First-principles data

With SevenNet-l3i5 (machine-learned potential), we obtain for PtCu<sub>6</sub>Ge (space group P-6m2, hexagonal) a stiffness matrix element C44 of 32.33 GPa, a ν<sub>H</sub> of 0.391, a longitudinal sound velocity v<sub>l</sub> (polycrystalline) of 4.393 km s⁻¹, an isotropic aggregate V<sub>S</sub> of 1.861 km s⁻¹ and a Debye temperature from elastic constants of 267.1 K.
With GGA-PBEsol, we obtain for Cs2SrSe2O8 (space group R-3m) an enthalpy of formation of -1.6 eV/atom.
With GGA-PBEsol, we obtain for half-Heusler TiCoAs a static k value of 29.
Calculations on CsPrS<sub>2</sub> (space group R-3m, rhombohedral) with GGA-PBEsol yield a calculated energy band gap of 0.0 eV.